When tetragonal NiZrSi [I4/mmm, tetragonal] is calculated with BEEF-vdW, the average DOS within approximately ±0.2 eV of the Fermi level is 0.682 states/eV per atom. When tetragonal GaZn2Ti3 [P4/mmm, tetragonal] is calculated with v2-sregTM, the average DOS within approximately ±0.2 eV of the Fermi level is 0.966 states/eV per atom. We ran rVV10 on the tetragonal PtSrGe3(100) surface [I4mm, tetragonal] (film 6.7 angstroms in thickness) (remark: doubtful) and found that its average DOS within approximately ±0.2 eV of the Fermi level is 0.471 states/eV per atom. When orthorhombic Ti3Ta2C5 [Immm, orthorhombic] is calculated with DFT-HSE06, the average DOS within approximately ±0.2 eV of the Fermi level is 0.224 states/eV per atom. When monoclinic Pt7Rh3 [C2/m, monoclinic] is calculated with DFT-r2SCAN, the average DOS within approximately ±0.2 eV of the Fermi level is 1.725 states/eV per atom. When the tetragonal Cu4As(100) surface [I4/m, tetragonal] (film 8.7 angstroms in thickness) is calculated with BEEF-vdW, the average DOS within approximately ±0.2 eV of the Fermi level is 0.347 states/eV per atom. When TaPt5 [Cmmm] is calculated with r2SCAN+SOC, the average DOS within approximately ±0.2 eV of the Fermi level is 0.683 states/eV per atom. We ran AM05 on the tetragonal AuPtLaSi2(100) surface [P4/nmm, tetragonal] (film 6.5 angstroms in thickness) and found that its average DOS within approximately ±0.2 eV of the Fermi level is 0.548 states/eV per atom. When the cubic Zn2ZrSc(110) surface [Fm-3m, cubic] (film 7.0 angstroms in thickness) is calculated with HSE12s+SOC, the average DOS within approximately ±0.2 eV of the Fermi level is 0.776 states/eV per atom. We ran DFT-r2SCAN on the tetragonal Cu4Ag3(100) surface [I4/mmm, tetragonal] (film 5.7 angstroms in thickness) and found that its average DOS within approximately ±0.2 eV of the Fermi level is 0.308 states/eV per atom. When the hexagonal Al6MnSi2(10-10) surface [P-62m, hexagonal] (film 17.7 angstroms in thickness) is calculated with optB86b-vdW, the average DOS within approximately ±0.2 eV of the Fermi level is 0.405 states/eV per atom. When a (100) film of Y5P4S (film thickness ~9 Å, {310}-oriented with respect to the parent cubic axes, La in place of the outermost Y) is calculated with DFT-PBEsol, the average DOS within approximately ±0.2 eV of the Fermi level is 0.244 states/eV per atom.